DFT results

a-SiO₂, 1.4 free OH per square nanometre, ligand transfer O* + CF4 → O-CF3* + F*, which hands F to a top Si atom (originally bonded to 4 O), cell area 1.45 nm² by rev-vdW-DF2//r2SCAN+rVV10 (remark: not checked against measurements; a lower path may exist; one patch of a glass that a learned potential made; the site is in a strained three-membered ring; the surface is metastable, as it has a lower form) => reaction barrier with respect to the adsorbed reactant 2.93 eV, transition state energy with respect to the separated reactants 2.72 eV, backward reaction barrier 3.67 eV, effective barrier, defined as the largest rise from any state to a later state 2.93 eV
chlorine-covered germanium (110) surface, reaction PH3(g) + Cl* → PH2* + HCl(g) (exchange with a surface group; the two bonds swap partners) at a surface Ge atom, surface supercell of 1.36 nm² by HSE06-D3(BJ)//r2SCAN+rVV10 (remark: not checked against measurements; includes the strain of a crowded layer) => activation energy with respect to the adsorbed reactant 2.05 eV, ETS relative to separated reactants 1.88 eV, Eb,rev referenced to the adsorbed products 2.08 eV, overall energy barrier including desorption (largest rise from any state to a later one) 2.05 eV
otherwise H-terminated Si(001)-(2×1), reaction C3H7* → H* + C3H6(g) (β-hydride elimination; the group's β H atom goes to the Si atom that bore the alkyl) at the two atoms of one dimer (Si-C3H7 and Si-H), simulation cell of area 2.36 nm² by HSE06-D3(BJ)//r2SCAN+rVV10 with a ωB97M-V cluster correction (remark: not checked against measurements) => activation energy 3.42 eV, reverse activation barrier Ea,r with respect to the adsorbed products 2.06 eV
(0001) face of β-Si₃N₄ bearing 6.0 NH₂ and 6.0 NH per 100 Å², reaction N-SiH2Cl* + N → N-SiHCl* + NH (hydrogen abstraction by a radical; following N-H* + SiH2Cl2 → N-SiH2Cl* + HCl; the grafted Si is bonded to one NH of the surface), simulation cell of area 1.50 nm² by rev-vdW-DF2//r2SCAN+rVV10 (remark: not checked against measurements) => ΔE‡ relative to the adsorbed reactants 0.28 eV, TS energy relative to isolated reactants 0.15 eV, reverse activation barrier Ea,r with respect to the adsorbed products 0.18 eV, overall energy barrier including desorption (largest rise from any state to a subsequent one) 0.34 eV